DFT results

Within r2SCAN on HSE06 geometries, the scandium-copper pair (Sc_{Hf}–Cuᵢ) in monoclinic hafnium(IV) oxide (charge -1, spin 1/2, about C1 symmetry, nucleus: O with 4 Hf at 2.12 to 2.30 Å, 2.9 Å from the atom with the most spin) (remark: this charge is never the stable one; in a test radical the isotropic part was over 25% off the all-electron value) is found to have an isotropic ¹⁷O hyperfine coupling a of -18.5 MHz and an axial ¹⁷O hyperfine coupling b (A∥ = a + 2b) of -7.41 MHz.
Interstitial W in alpha-Al2O3 (R-3c) (charge +2, spin 1, about S6 symmetry, nucleus: O with 4 Al at 1.81 to 1.98 Å, 4.47 Å from the atom with the most spin, mean of 6 alike) was studied in DD-PBE0 on HSE06 geometries, where its isotropic ¹⁷O hyperfine coupling a equals -0.32 MHz, its axial ¹⁷O hyperfine coupling b (A∥ = a + 2b) equals -0.17 MHz, its quadrupole coupling eQVzz/h of ¹⁷O equals 2.20 MHz and its net spin on the atom (in its Voronoi cell) equals 0.001 electrons.
Within r2SCAN on HSE06 geometries, nickel at the zirconium position (NiZr) in monoclinic zirconium(IV) oxide (P2₁/c) (charge -1, spin 1/2, about C1 symmetry, nucleus: O with 3 Zr at 2.13 to 2.39 Å and 1 Ni at 2.19 Å, 2.19 Å from the atom with the most spin) (remark: in a test radical the isotropic part was over 25% off the all-electron value) is found to have an isotropic ¹⁷O hyperfine coupling a of -7.03 MHz and an axial ¹⁷O hyperfine coupling b (A∥ = a + 2b) of 1.76 MHz.